[RPBE ΔSCF on r²SCAN+rVV10 geometries] clean Mo(110), C atom (bonded to H and 2 C, and to 2 Mo of the surface; one of 3 alike) of intact adsorbed HfCp(NMe2)3, adsorbate coverage of 0.89 per nm² (remark: not checked against measurements; partly dissociated, with a bond stretched by over 18%): core-level C 1s binding-energy shift (relative to C bonded to H, 2 C and Hf in gaseous HfCp(NMe2)3, after adding the adsorbate-free surface's work function) = -1.22 eV
[HSE06 ΔSCF on r²SCAN+rVV10 geometries] hydroxylated α-Al2O3(0001), with 15.3 bridging OH per nm², C atom (in C2H6Al; bonded to 3 H and Al; one of 2 alike) of the adsorbed product of the step O-H* + AlMe3 → O-AlMe2* + CH4, coverage 0.73 per nm² (remark: not checked against measurements; the product may have lower forms): core-level C 1s binding-energy shift (relative to C bonded to 3 H and Al in gaseous AlMe3) = -1.99 eV
[HSE06 ΔSCF on r²SCAN+rVV10 geometries] (101)-oriented α-cristobalite SiO2 with a single-silanol surface concentration of 4.9 × 10¹⁴ cm⁻², C atom (in C4H12NSi; bonded to 2 H, N and C; one of 2 alike) of the adsorbed product of the step O-H* + SiH2(NEt2)2 → O-SiH2(NEt2)* + HNEt2, adsorbate coverage of 0.61 per nm² (remark: not checked against measurements; the product may have lower forms): core-level C 1s binding-energy shift (relative to C bonded to 2 H, N and C in gaseous SiH2(NEt2)2) = 0.11 eV
[PBEsol ΔSCF on r²SCAN+rVV10 geometries] HfO2(-111) (monoclinic, hydroxylated, 2.3 terminal OH nm⁻² + 2.3 bridging OH nm⁻²), C atom (in C6H18N3Zr; bonded to 3 H and N; one of 6 alike) of the adsorbed product of the step O-H* + Zr(NMe2)4 → O-Zr(NMe2)3* + HNMe2, adsorbate coverage of 0.76 per nm² (remark: not checked against measurements; the product may have lower forms): core-level C 1s binding-energy shift (relative to C bonded to 3 H and N in gaseous Zr(NMe2)4, a mean over 8 such atoms) = -0.19 eV
[PBEsol ΔSCF on r²SCAN+rVV10 geometries] (2×1)-reconstructed Si(100) surface with each dimer atom capped by one F, C atom (in C2H6N; bonded to 3 H and N; one of 2 alike) of reacted Ti(NMe2)4 (split into C6H18FN3Ti (with F from the slab, with no bond to the surface) and C2H6N (on Si)), adsorbate coverage of 0.85 per nm² (remark: not checked against measurements; other products may be lower): core-level C 1s binding-energy shift (relative to C bonded to 3 H and N in gaseous Ti(NMe2)4, a mean over 8 such atoms) = 0.31 eV
[PBEsol ΔSCF on r²SCAN+rVV10 geometries] Ru(0001), with a full layer of H in fcc hollows, C atom (bonded to F, and to 3 Ru of the surface) of intact adsorbed CF, coverage 0.99 per nm² (remark: not checked against measurements; at best metastable, as a reacted form is lower; a bond of the surface opens): core-level C 1s binding-energy shift (relative to C bonded to 4 H in gaseous CH4, after adding the adsorbate-free surface's work function) = -0.58 eV
[r²SCAN ΔSCF on r²SCAN+rVV10 geometries] clean anatase-TiO2(101) slab, C atom (bonded to H, C and S; one of 2 alike) of intact adsorbed thiophene, adsorbate coverage of 0.86 per nm² (remark: not checked against measurements): core-level C 1s binding-energy shift (relative to C bonded to H, C and S in gaseous thiophene) = -0.49 eV, initial-state part of the C 1s shift (relative to C bonded to H, C and S in gaseous thiophene) = 0.70 eV, final-state (screening) part of the C 1s shift (relative to C bonded to H, C and S in gaseous thiophene) = -1.19 eV
[PBEsol ΔSCF on r²SCAN geometries] 4H-silicon carbide, pair made of a gallium substitutional on silicon and fluorine at an interstitial site (Ga(Si)–F(i)), 4H polytype, charge 0, on the Si site with 4 C at 1.89 to 1.90 Å, atom: C with 1 F at 1.47 Å and 3 Si at 1.87 to 1.88 Å, 1.5 Å from the defect (remark: such values missed their lab check): core-level C 1s binding-energy shift (relative to the same site in the perfect crystal) = 1.90 eV, core-level C 1s binding-energy shift (relative to the mean over C's sites in the perfect crystal) = 1.87 eV
[HSE06 ΔSCF on r²SCAN+rVV10 geometries] bare amorphous InGaZnO4, C atom (in a molecule with no bond to the surface; bonded to 3 H and Si; C-Si 1.90 Å) of intact adsorbed SiMe4, coverage 0.86 per nm² (remark: not checked against measurements; one small patch, and a learned potential made the glass): core-level C 1s binding-energy shift (relative to C bonded to 3 H and Si in gaseous SiMe4) = 0.60 eV
[RPBE ΔSCF on r²SCAN+rVV10 geometries] bare Ta(110), C atom (in C2H2; bonded to H and C, and to 3 Ta of the surface; one of 2 alike) of reacted C2H4 (split into C2H2 (on Ta) and 2 × H (on Ta)), coverage 0.81 per nm² (remark: not checked against measurements; other products may be lower): core-level C 1s binding-energy shift (relative to C bonded to 2 H and C in gaseous C2H4, after adding the adsorbate-free surface's work function) = -2.65 eV
[r²SCAN ΔSCF on r²SCAN+rVV10 geometries] NH2- and NH-covered beta-phase Si3N4(0001) (6.0 and 6.0 per nm², respectively), C atom (in a molecule with no bond to the surface; bonded to 2 H and 2 C; one of 2 alike) of intact adsorbed BuOH, adsorbate coverage of 0.67 per nm² (remark: not checked against measurements): core-level C 1s binding-energy shift (relative to C bonded to 2 H and 2 C in gaseous BuOH, a mean over 2 such atoms) = -1.22 eV, initial-state part of the C 1s shift (relative to C bonded to 2 H and 2 C in gaseous BuOH, a mean over 2 such atoms) = -0.31 eV, final-state (screening) part of the C 1s shift (relative to C bonded to 2 H and 2 C in gaseous BuOH, a mean over 2 such atoms) = -0.91 eV
[PBEsol ΔSCF on r²SCAN+rVV10 geometries] 0.5 ML O(3-fold hollow)/W(110)-(2×1), C atom (in C6H18N3Ti; bonded to 3 H and N; one of 6 alike) of the adsorbed product of the step Ti(NMe2)4 → Ti(NMe2)3* + NMe2*, adsorbate coverage of 0.88 per nm² (remark: not checked against measurements; the product may have lower forms): core-level C 1s binding-energy shift (relative to C bonded to 3 H and N in gaseous Ti(NMe2)4, a mean over 8 such atoms, after adding the adsorbate-free surface's work function) = -0.51 eV
[PBEsol ΔSCF on r²SCAN+rVV10 geometries] clean Pd(111), C atom (bonded to H and 2 C, and to Pd of the surface; one of 3 alike) of intact adsorbed pyridine, adsorbate coverage of 0.95 per nm² (remark: not checked against measurements): core-level C 1s binding-energy shift (relative to C bonded to H and 2 C in gaseous pyridine, a mean over 3 such atoms, after adding the adsorbate-free surface's work function) = -1.22 eV
[PBEsol ΔSCF on r²SCAN+rVV10 geometries] Ge(100)-2×1 surface saturated with H–Ge–Ge–OH dimers, all oriented the same way within a row, C atom (in C8H25HfN4; bonded to 3 H and N; C-N 1.45 Å; one of 4 alike) of reacted Hf(NMe2)4 (turned into C8H26HfN4O (with H2O from the slab, on Ge and O)), adsorbate coverage of 0.78 per nm² (remark: not checked against measurements; other products may be lower): core-level C 1s binding-energy shift (relative to C bonded to 3 H and N in gaseous Hf(NMe2)4, a mean over 8 such atoms) = -1.14 eV
[RPBE ΔSCF on r²SCAN+rVV10 geometries] clean Al(111), C atom (in C3NiO3; bonded to O and Ni; one of 3 alike) of the adsorbed product of the step Ni(CO)4 → Ni(CO)3* + CO*, adsorbate coverage of 0.91 per nm² (remark: not checked against measurements; the product may have lower forms): core-level C 1s binding-energy shift (relative to C bonded to O and Ni in gaseous Ni(CO)4, after adding the adsorbate-free surface's work function) = -3.43 eV
[HSE06 ΔSCF on r²SCAN+rVV10 geometries] bare AlN(10-10), C atom (bonded to 3 F and C; one of 2 alike) of intact adsorbed hexafluoroacetylacetone (enol), coverage 1.08 per nm² (remark: not checked against measurements; at best metastable, as a reacted form is lower; less sure, as electrons probably drifted into a level that the hole pulls down): core-level C 1s binding-energy shift (relative to C bonded to 3 F and C in gaseous Hhfac, a mean over 2 such atoms) = -1.49 eV
[HSE06 ΔSCF on r²SCAN+rVV10 geometries] hydroxylated m-ZrO2(-111) at a bridging OH coverage of 4.5 nm⁻², C atom (bonded to 2 H and 2 C; one of 2 alike) of intact adsorbed tricarbonyl(1,3-cyclohexadiene)ruthenium, adsorbate coverage of 0.75 per nm² (remark: not checked against measurements): core-level C 1s binding-energy shift (relative to C bonded to 2 H and 2 C in gaseous Ru(chd)(CO)3) = -0.41 eV
[HSE06 ΔSCF on r²SCAN geometries] cubic diamond (carbon), substitutional rhodium dopant (Rh(C)), charge +1, atom: C with 3 C at 1.50 to 1.51 Å and 1 Rh at 1.82 Å, 1.8 Å from the defect (remark: such values missed their lab check; one k-point can split like atoms by about 0.3 eV): core-level C 1s binding-energy shift (relative to the perfect crystal) = 0.32 eV
[PBEsol ΔSCF on r²SCAN+rVV10 geometries] hydroxylated hexagonal La2O3(0001), with 10.0 OH per nm², C atom (in C12H29N3Ta; bonded to 3 H and C; one of 7 alike) of the adsorbed product of the step O-H* + Ta(NtBu)(NEt2)3 → O-Ta(NtBu)(NEt2)2* + HNEt2, coverage 0.83 per nm² (remark: not checked against measurements; one of several forms of this termination; the surface is metastable, as it has a lower form; the product may have lower forms; a little less sure, as it converged slowly): core-level C 1s binding-energy shift (relative to C bonded to 3 H and C in gaseous Ta(NtBu)(NEt2)3, C-C 1.53 Å) = -1.44 eV
[PBEsol ΔSCF on HSE06 geometries] SiO2/4H-SiC (polar faces, model 4), C atom (bonded to 1 C at 1.64 Å and 3 Si at 1.91 to 1.94 Å; 1.5 Å from the defect's centre; 1.3 Å into the 4H-SiC from the interface at the Si face (0001) of 4H-SiC) at a regular C-C bond with added NH (charge 0; 0.1 Å into the 4H-SiC from the interface at the Si face (0001) of 4H-SiC) in a stack (remark: atoms' shifts narrowly missed their lab check; one small model of the interface; a bond of the stack has broken; the named bond stays whole, and another breaks): core-level C 1s binding-energy shift (relative to the mean line inside the 4H-SiC without the defect) = 0.61 eV, initial-state part of the C 1s shift (relative to the mean line inside the 4H-SiC without the defect) = 0.52 eV, final-state (screening) part of the C 1s shift (relative to the mean line inside the 4H-SiC without the defect) = 0.09 eV